ZrB₂ (space group P6/mmm), La on the Zr site (La_Zr) / PBEsol on r²SCAN geometries (remark: not checked against measurements; may not be converged with the cell's size) / defect formation energy of dissolved La, chemical potentials fixed by bulk La and bulk Zr: 4.26 eV